Calculated properties

| Compound | Space group | Functional | Mean ε2 of the transitions between bands from 800 to 2500 nm | Mean absorption of a small sphere in water from 700 to 1350 nm [μm² per μm³] | Mean absorption of a small sphere in water from 400 to 700 nm [μm² per μm³] |
|---|---|---|---|---|---|
| Lu3GeS2 | Immm, no. 71 | r²SCAN | 4.4 | 16.0 | 13.9 |